Simulation summary

Mg5Ta3N8 (R-3m), O_i⁰ defect, relative to the pure elements, supercell of 32 atoms
functional: BEEF-vdW
remark: doubtful: it includes the strain energy of another functional's geometry
formation energy: 1.40 eV

MgBeZnTe3 (P3m1), Be_Zn⁰ defect, relative to the pure elements, supercell of 24 atoms
functional: DFT (PBEsol)
formation energy: 0.19 eV

YScGa2N4 (P2/m), F_i⁰ defect, relative to the pure elements, supercell of 32 atoms
functional: DFT (PBEsol)
formation energy: -0.73 eV

Y2Cu3GaGe4 (P-4m2), V_Ge⁰ defect (site 2 of 3), relative to the pure elements, supercell of 30 atoms
functional: DFT (PBEsol)
formation energy: 0.98 eV

WTi2SnS8 (C2/m), Sn_Ti⁰ defect, relative to the pure elements, supercell of 36 atoms
functional: rev-vdW-DF2
remark: doubtful: it includes the strain energy of another functional's geometry
formation energy: 3.42 eV

InGaAlP3 (Pm), In_P⁰ defect (next to 1 Al, 1 Ga and 2 In), relative to the pure elements, supercell of 24 atoms
functional: hybrid DFT (HSE06)
remark: doubtful: it includes the strain energy of another functional's geometry
formation energy: 3.60 eV

Cd4SSe3 (Pmm2), neutral Cd vacancy (next to 2 S and 2 Se), 32-atom cell, from the pure elements
functional: DFT (PBEsol)
formation energy: 3.53 eV

Ba4PtO6 (R-3c), Ba_i⁰ defect, relative to the pure elements, supercell of 44 atoms
functional: r²SCAN+D3(BJ)
formation energy: 2.65 eV

NiIn6Bi2 (P31m), Bi_i⁰ defect, relative to the pure elements, supercell of 27 atoms
functional: AM05
remark: doubtful: it includes the strain energy of another functional's geometry
formation energy: 0.28 eV

BaIr (P6_3/mmc), C_i⁰ defect, in the barium-rich limit, using a cell of 32 atoms
functional: DFT (r2SCAN)
remark: doubtful
formation energy: 0.89 eV

Cu4InSb (F-43m), neutral Sb-on-Cu antisite, 24-atom cell, from the pure elements
functional: MACE-MPA-0 (machine-learned potential)
formation energy: 1.16 eV

Y2PtAl (P4/mmm), V_Al⁰ defect, relative to the pure elements, supercell of 32 atoms
functional: PET-OMAD-S (machine-learned potential)
formation energy: 1.10 eV

ordered In0.25Ga0.5Al0.25P (I-4), Ga_In⁰ defect, relative to the pure elements, supercell of 40 atoms
functional: r²SCAN+D3(BJ)
formation energy: -0.30 eV

Ta3V4Sn (P4/mmm), v_Ta⁰ defect (site 3 of 3), relative to the pure elements, supercell of 32 atoms
functional: SevenNet-l3i5 (machine-learned potential)
formation energy: 2.38 eV

Sc2FeAl4Si2 (I4/mmm), neutral Sc vacancy, 36-atom cell, from the pure elements
functional: MACE-MPA-0 (machine-learned potential)
formation energy: 3.25 eV

Ge4SiC (I-4m2), V_C⁰ defect, relative to the pure elements, supercell of 30 atoms
functional: PET-OMAD-S (machine-learned potential)
formation energy: -0.96 eV

YZr3Al8 (R3m), neutral Al vacancy (site 4 of 4), 36-atom cell, from the pure elements
functional: MACE-MPA-0 (machine-learned potential)
formation energy: 1.75 eV

InGaAlSb3 (Pm), neutral In vacancy (site 2 of 2), 48-atom cell, from the pure elements
functional: MS-B86bl
remark: doubtful: it includes the strain energy of another functional's geometry
formation energy: 1.64 eV

HPN2 (P2_12_12_1), V_N⁰ defect (3-fold site), relative to the pure elements, supercell of 32 atoms
functional: DFT-LDA
remark: doubtful: it includes the strain energy of another functional's geometry
formation energy: 3.72 eV

HfZr3Sb2As2 (P3m1), neutral Zr vacancy (site 3 of 3), 32-atom cell, from the pure elements
functional: r²SCAN+SOC
remark: doubtful: it includes the strain energy of another functional's geometry
formation energy: 2.81 eV

Sc3Sb2S (P-3m1), V_Sb⁰ defect, relative to the pure elements, supercell of 24 atoms
functional: PET-OMat-S (machine-learned potential)
formation energy: 2.60 eV

WRu3Ge4 (R3), Ge_W⁰ defect, relative to the pure elements, supercell of 32 atoms
functional: DFT (r2SCAN)
formation energy: 1.32 eV

ordered Sc0.625In0.375N (Pmmm), V_Sc⁰ defect (site 2 of 2), relative to the pure elements, supercell of 32 atoms
functional: DFT (PBEsol)
formation energy: 9.26 eV

Hf5ZrN6 (R32), N_i⁰ defect, relative to the pure elements, supercell of 48 atoms
functional: r²SCAN+SOC
remark: doubtful: it includes the strain energy of another functional's geometry
formation energy: 2.80 eV

ordered YSc0.5In0.5N2 (C2/m), V_Sc⁰ defect (site 1 of 2), relative to the pure elements, supercell of 32 atoms
functional: r²SCAN+D3(BJ)
formation energy: 9.52 eV

LaRhGa (P6_3/mmc), V_Rh⁰ defect, relative to the pure elements, supercell of 24 atoms
functional: hybrid DFT (HSE06)
remark: doubtful: it includes the strain energy of another functional's geometry
formation energy: 2.18 eV

Co9Se8 (I4/mmm), Co_i⁰ defect, in the cobalt-rich limit, using a cell of 34 atoms
functional: SCAN+rVV10
remark: doubtful: it includes the strain energy of another functional's geometry
formation energy: 0.94 eV

LaRhSn5 (P4/mmm), V_Sn⁰ defect (12-fold site), relative to the pure elements, supercell of 28 atoms
functional: DFT (r2SCAN)
remark: doubtful
formation energy: 0.12 eV

ordered AlP0.125As0.875 (R3), P_i⁰ defect, relative to the pure elements, supercell of 64 atoms
functional: DFT (PBEsol)
formation energy: 2.05 eV

Y2RuNiGa4 (Amm2), Ru_Ni⁰ defect, relative to the pure elements, supercell of 32 atoms
functional: hybrid DFT (HSE06)
remark: doubtful: it includes the strain energy of another functional's geometry
formation energy: 0.44 eV

Pt3Pd2Zn4 (P-3m1), neutral Pd vacancy, 36-atom cell, from the pure elements
functional: DFT (PBEsol)
formation energy: 1.29 eV

TiNb2Ru6Al3 (I4/mmm), neutral Ru vacancy (next to 4 Al and 4 Nb), 24-atom cell, from the pure elements
functional: WC
remark: doubtful: it includes the strain energy of another functional's geometry
formation energy: 2.29 eV